DFT results

Calculations on the vapor-phase ligand metathesis of HfF4 with Al(CH3)2Cl giving HfClF3 and Al(CH3)2F with collision-limit rate theory on r2SCAN-D4//ωB97X-D3(BJ) (remark: not checked against measurements; no saddle was found, and the real rate may be far lower; the pair may be trapped as a complex) yield a log10 of an upper limit on the rate constant (cm³ molecule⁻¹ s⁻¹) at 100 °C in the high-pressure limit of -9.6, a log10 of an upper limit on the rate constant (cm³ molecule⁻¹ s⁻¹) at 200 °C in the high-pressure limit of -9.6, a log10 of an upper limit on the rate constant (cm³ molecule⁻¹ s⁻¹) at 300 °C in the high-pressure limit of -9.5 and a log10 of an upper limit on the rate constant (cm³ molecule⁻¹ s⁻¹) at 400 °C in the high-pressure limit of -9.5. With LDA on r2SCAN+rVV10 geometries, we obtain for a shorted capacitor of wurtzite Al0.67Sc0.33N (0001) between Ta-ended TaN(111) electrodes (8 cation planes thick, ordered alloy with zigzag chains of the rarer cation, rock-salt TaN strained to fit the film, abrupt single-domain model) (remark: the same calculation in HSE06 missed its lab check; the electrode is strained by up to 5.4%; a band edge is near the Fermi level in r2SCAN+rVV10, so carriers may spill into the film) an electron barrier height for polarization directed away from the interface of 0.59 eV, a φ_Bn at the interface where P points from the film into the electrode of -0.07 eV, a hole injection barrier at the electrode from which the polarization points away of 1.96 eV and a p-type Schottky barrier with polarisation pointing towards the interface of 2.61 eV. With DFT-r2SCAN, we obtain for a Ga atom (neighbours O at 1.90, 1.92, 1.97 and 2.01 Å; nearest metal Ga at 2.90 Å; 1.92 Å from the defect) with the most spin in its sphere at an O vacancy (charge +1; the missing O was bonded to 3 Ga; nearest metals Ga at 1.7 Å, Ga at 1.9 Å, Ga at 2.2 Å, Ga at 3.4 Å and Ga at 3.5 Å) in amorphous In-Ga oxide (In:Ga = 1:5) (remark: not checked against measurements; a learned potential made the glass; this method's Ga and In couplings were 30 to 70% too small in two measured radicals; the isotropic part lacks core polarization; this form is never the stable one in HSE06) a ⁶⁹Ga isotropic HFC constant of 1279 MHz, a gallium-69 principal hyperfine value of least magnitude of 1225 MHz, a principal ⁶⁹Ga hyperfine coupling constant of intermediate magnitude of 1227 MHz and a principal ⁶⁹Ga HFCC (largest in magnitude) of 1386 MHz. Calculations on an O atom (bonded to 1 In, 1 Ga and 1 Zn; 3.13 Å from the defect) at an O vacancy (charge +2; the missing O was bonded to 1 In and 2 Ga; nearest metals Ga at 2.2 Å, In at 2.5 Å, Ga at 2.7 Å, Ga at 3.2 Å and In at 3.7 Å) in a-InGaZnO4 (cooling rate 3 K/ps) with DFT-r2SCAN (remark: not checked against measurements; a learned potential made the glass; includes a lasting rearrangement of the glass; without the cell's charged background, about 0.2 eV higher per unit of positive charge; with the core hole its sign may differ) yield an initial-state O 1s core-level binding energy shift relative to the O average in the defect-free film of 0.18 eV and an initial-state ΔBE(O 1s) vs. the same atom without the defect of 0.42 eV. With DFT-HSE06, we obtain for Ir replacing Hf (Ir_Hf) in monoclinic hafnium oxide (net magnetization 1 μB (q = -4), 0 μB (q = -5), metastable geometry for q = -5) (remark: one charge is never the lowest (negative U); an unsure charge correction; the host also self-traps holes; such energies were too low in their lab check) a vertical emission energy for radiative hole capture at charge state -5 of 3.93 eV. Calculations on a near-interfacial V_Si center in a SiO2-on-Si(110) stack (site with 4 bonded Si neighbours, 6.7 Å into Si from interface 1) with DFT-HSE06 (remark: one site in one model) yield a net spin magnetic moment in charge state -2 of 0.00 μ_B and a d(Si–Si), shortest across the vacancy in the -2 charge state of 2.62 Å. With PBEsol on HSE06 geometries, we obtain for the complex formed by Sn replacing Si and N replacing O (Sn_Si–N_O) in α-quartz silica (space group No. 154) (charge 0, spin 1/2, about C1 symmetry, nucleus: O with 2 Si at 1.62 Å, 2.79 Å from the atom with the most spin) a Fermi contact hyperfine coupling a_iso of ¹⁷O of 1.66 MHz, an electron–nuclear dipolar coupling constant T for ¹⁷O (A∥ = A_iso + 2T) of -2.32 MHz, a ¹⁷O quadrupolar coupling constant C_Q of -4.82 MHz and an integrated spin magnetization in the atom's Voronoi volume of 0.012 electrons. Calculations on the gas-phase dissociative electron attachment e⁻ + IrMeF → IrMe + F⁻ with CCSD(T)//ωB97X-D3(BJ) (remark: not checked against measurements; a ground state's spin is unsure) yield an E_th (thermochemical, 0 K) of 0.72 eV. Calculations on SiH/C54-TiSi2(111) (Si-terminated, Si precoverage 17.6 nm⁻²) (1.36 nm² of surface per periodic cell) with optB88-vdW//rev-vdW-DF2 (remark: the same calculation in rev-vdW-DF2 missed its lab check on clean surfaces; the surface itself rearranges; the layer rearranges into a lower form than its reference; an adsorbed state may be short-lived; the layer has a lower arrangement that the search missed; the search may have missed a lower arrangement of the layer) yield a formation energy referenced to gas-phase SiH4 and H2 of -0.10 eV and a shift in adsorption energy vs. the clean surface (positive if weaker) of -0.11 eV. With HSE06 on r2SCAN+rVV10 geometries, we obtain for a free-standing (111) film of 3 cation layers cut from polar orthorhombic (Pca21) ZrO2 (polar axis c, 1×2 cell, with 1 × (O²⁻ added on the positive face and O²⁻ taken off on the negative face) per 92 Å² cell) (remark: not checked against measurements; the k-mesh can miss a band edge) an ionization potential of the positively poled surface of 7.66 eV, an ionisation potential at the negatively polarised face of 7.50 eV, a χ (P⁺ surface) of 2.44 eV, an electron affinity of the negative polar surface of 2.29 eV and a computed E_gap (counting any surface states) of 5.21 eV. Calculations on the reaction Si-C + H2O → Si-OH + H-C of one molecule with one Si-C bond in Si36N22C28H54 model of a-SiCN:H at 39 at% H (for one 1.89 Å bond chosen to give a low-energy product, with 1 H, 1 N and 2 C around the Si under attack and 1 H plus 3 Si around the leaving C, at 90°, 110° and 146° to the bond) with transition-state theory on r2SCAN+rVV10 (remark: not checked against measurements; the glass is a bond-switching model; may be several orders of magnitude too high; no tunnelling or back reaction) yield a common logarithm of the rate constant in s⁻¹ at T = 25 °C, given a molecule neighboring the bond of -17.4 and a log10(r/s⁻¹) for the per-bond rate r at 25 °C and an equilibrium gas pressure of 1 bar of -17.4. With transition-state theory with Eckart tunneling on PBE0-D3(BJ)//ωB97X-D3(BJ), we obtain for the gas-phase reaction Al(CH3CH(CH3)O)(CH3)2 + HOSiH2OSiH2OH → Al(OSiH2OSiH2OH)(CH3)2 + CH3CH(CH3)OH (path: proton relay through the neighboring OH; second reactant: a molecular model of a pair of neighbouring silanols; surface modeled: silica) (remark: not checked against measurements; in ωB97M-V at 300 °C it's limited by collisions, so only an upper bound; the direct proton transfer may be lower; overstated, as the saddle lies below the reactants) a common logarithm of the high-pressure limiting rate coefficient in cm³ molecule⁻¹ s⁻¹ at 100 °C of -9.5, a common logarithm of the high-pressure limiting rate coefficient in cm³ molecule⁻¹ s⁻¹ at 200 °C of -9.5, a common logarithm of the high-pressure limiting rate coefficient in cm³ molecule⁻¹ s⁻¹ at 300 °C of -9.5 and a common logarithm of the high-pressure limiting rate coefficient in cm³ molecule⁻¹ s⁻¹ at 400 °C of -9.8. With DFT-r2SCAN, we obtain for O on C's site in C (space group Fd-3m) (charge -1, 1 unpaired electron) (remark: rough, as its spin state depends on the k-points) a distance between O and its 2 nearest C neighbours of 1.40 Å, a force constant k of the O–C stretch (2 nearest C atoms) of 16.5 eV/Å², a 3rd shortest O–C interatomic distance of 2.02 Å, an O–C stretching force constant for the 3rd nearest C atom of 5.9 eV/Å², a separation between oxygen and its 4th closest neighboring carbon atom of 2.12 Å and a bond-stretching force constant k between O and its 4th closest C atom of 8.6 eV/Å². With r2SCAN on PBEsol geometries, we obtain for random substitution of titanium by silicon in Ti (titanium) (space group No. 194) (3.1 defects per 100 lattice sites) an approx. Ti share of PDOS(E_F) of 100 % and an approx. Si share of PDOS(E_F) of 0.0 %. Calculations on the first transition state in the aqueous cleavage of the Si-N bond of Si(OH)3-NHSiH3 (a cluster model of silicon nitride) by H3PO4 with H3O⁺ (3 further explicit waters, etchant at 1 mol/L, its parts already together, associative path; at this point: Si-O forms) with B3LYP-D4/C-PCM yield a silicon–nitrogen separation along the bond to the leaving group of 1.845 Å, a magnitude of the unstable-mode frequency of 44 cm-1, a Si···O distance for the bond being formed of 2.736 Å and an entering group–reaction centre–leaving group angle of 171 °. Calculations on scission of surface-bound CHCHCHCCO into surface-bound CHCHCH and CCO on Cu(111) with rev-vdW-DF2 yield a C···C distance in the TS, breaking bond of 2.15 Å, an imaginary frequency of the transition state (magnitude, rigid slab) of 239 cm-1, a net Bader charge of the adsorbate at the transition state of -1.10 e and a ZPE correction to E_a,fwd of -0.04 eV.